Within r2SCAN, Rh self-diffusion along the Σ7 (321)[-111] symmetric tilt grain boundary in fcc Rh (remark: this method missed its lab check) is found to have a formation energy of the Rh vacancy of 1.08 eV and a formation energy of the Rh self-interstitial of 1.77 eV.
Within PBEsol, Rh self-diffusion along the coincidence interface of Rh(111) with Ta-terminated WC-type TaN(0001) (near-coincidence 16:13 cell, rotated through 13.9°, TaN layer under 1.5% and 1.5% in-plane strain) (remark: the same calculation in r2SCAN missed its lab check; an idealized interface) is found to have a formation energy of the Rh vacancy of 1.40 eV and a formation energy of the Rh self-interstitial of 4.99 eV.